First-principles data

Within DFT (r2SCAN), an SnS-type monolayer of SiGeTe2 (Si and Te above, Ge and Te below) (relaxed from a polar start) (remark: not checked against measurements; another form is lower than the polar one) is found to have a theoretical band gap of 0.8 eV. Within DFT (LDA), a bilayer of GaSe-type GaInSe2 (Se-Ga-In-Se from the bottom) on SnSe2 sliding from AbC AbbA to AbC BccB stacking (stacking listed bottom to top, anions in uppercase, layers strained to a common in-plane lattice constant) (remark: not checked against measurements) is found to have a lattice constant of 3.797 Å, a change in the electrostatic potential step (vacuum above minus below) of 17.1 mV, a switchable 2D polarization (half the magnitude of the change in the vertical dipole per area) of 0.076 pC/m, a sliding barrier (out of AbC AbbA stacking) of 27.44 meV per unit cell, a sliding barrier per area (out of AbC AbbA stacking) of 2.198 meV/Å² and a sliding barrier (out of AbC BccB stacking) of 16.65 meV per unit cell. Within ωB97M-V/SMD//B3LYP-D4, transition state 3 for aqueous-phase rupture of the Si–N bond by HF in a Si(NH₂)₂(OH)-NHSiH₃ cluster representing silicon nitride (1 further explicit water, etchant at 1 mol/L, associative path; at this point: Si-N breaks) is found to have a Si-N Wiberg bond order (bond to the leaving group) of 0.14, an intrinsic atomic orbital charge on the central Si of 1.83 e and an intrinsic atomic orbital charge on the leaving N of -0.99 e. the 8-formula-unit BaTiO₃ perovskite supercell with 2 La substituted for Ba and 2 Ga for Ti (single SQS supercell, relaxed to zero stress, Cm symmetry, pseudocubic lattice with a ≤ b ≤ c, monodomain at 0 K, strain clamped) was studied in r2SCAN+rVV10 with PBEsol's Born charges and ε∞ (remark: this method missed its lab check; the cell is polar, so this may be a frozen ferroelectric's response), where its lowest principal static permittivity equals 54.6, its middle principal static permittivity equals 69.8 and its highest principal static permittivity equals 228.